Simulation summary

| Crystal | Case | Functional | Remark | O 1s BE shift (initial state only) vs. mean O BE of the defect-free film [eV] | Initial-state O 1s core-level shift (CLS) from the same atom's binding energy in the pristine structure [eV] |
|---|---|---|---|---|---|
| low-density amorphous InGaZnO₄ (4.75 g/cm³) | O atom (bonded to 2 In and 1 Ga; 2.99 Å from the defect) at an O vacancy holding one H (charge -1; as H on metal; the missing O was bonded to 2 In and 1 Zn; nearest metals Zn at 1.8 Å, In at 2.3 Å, In at 2.3 Å, Ga at 3.2 Å and Ga at 3.7 Å) | DFT-r2SCAN | not checked against measurements; a learned potential made the glass; metals trap two of the electrons, and in HSE06 such forms are almost never as stable as charge +1; without the cell's charged background, about 0.2 eV higher per unit of positive charge; with the core hole its sign may differ | 0.37 | -0.24 |